{"compound": "Hf6RhZn5", "space_group": "Immm", "method": "r2SCAN meta-GGA", "real part of the dielectric function at 633 nm": 1.9, "absorptive part ε_2 of the complex permittivity for 633 nm light": 22}
{"compound": "Hf2BiP (hafnium bismuth phosphide)", "space_group": "No. 160", "method": "r2SCAN meta-GGA", "density of states at the Fermi level [per eV per atom]": 0.088}
{"compound": "Sr5Cr3F19", "space_group": "P1", "method": "r²SCAN+U", "net magnetic moment μ [μB/atom]": 0.33}
{"compound": "Zr6TiAs2", "space_group": "P-62m", "method": "r2SCAN meta-GGA", "Zr–Ti nearest-neighbor distance [Å]": 2.69, "Zr–As nearest-neighbor distance [Å]": 2.82}
{"compound": "Co8NiSi4B2", "space_group": "No. 121", "method": "r2SCAN meta-GGA", "number of 2p electrons per boron atom in filled states": 2.7, "boron 2p band centre (filled states only, Fermi level at zero) [eV]": -5.43}
{"compound": "TiNi6Ga intermetallic", "space_group": "No. 123", "method": "r2SCAN meta-GGA", "real part of the dielectric function at 633 nm": -16, "absorptive part ε_2 of the complex permittivity for 633 nm light": 36}
{"compound": "C8H6Cl3NO", "space_group": "Pc", "method": "r²SCAN+SOC", "spin-splitting energy ΔE (VB) [meV]": 0.00, "conduction-band spin splitting Δ_c [meV]": 0.00}
{"compound": "CaBr2·2H2O", "space_group": "No. 12", "method": "r²SCAN+rVV10", "calculated band gap [eV]": 5.23}
{"compound": "SrLaIr2Ga2 intermetallic", "space_group": "No. 164", "method": "r2SCAN meta-GGA", "real part of the dielectric function at 633 nm": -2.6, "absorptive part ε_2 of the complex permittivity for 633 nm light": 19}
{"compound": "Ag3MnF8 (silver manganese fluoride)", "space_group": "No. 148", "method": "r2SCAN meta-GGA", "mean Mn spin moment together with the spin it induces in its surroundings [μ_B]": 1.99}
{"compound": "Y5Bi4S", "space_group": "I4/m", "method": "r²SCAN+rVV10", "average Bader charge of Y [e]": 1.71, "average Bader charge of Bi [e]": -1.74, "average Bader charge of S [e]": -1.59}
{"compound": "La2Zn2Sn", "space_group": "Cmmm", "method": "r2SCAN meta-GGA", "reflectance trough wavelength [nm]": 540, "reflectivity at the dip wavelength [%]": 49}